First-principles data

Compound, Space group, System, Functional, Remark, Substitution energy [eV]
rhombohedral LiMg2Pt, "R-3m, #166", "substitutional gold on the lithium site (AuLi), under +2% of biaxial strain in the (111) plane, 1 in 8", DFT-PBE, -, -0.35
trigonal TiMoS3Se, "P3m1, #156", "substitutional bismuth on the titanium site (BiTi), 1 in 4", r2SCAN+rVV10, doubtful: it includes the strain energy of another functional's geometry, 5.44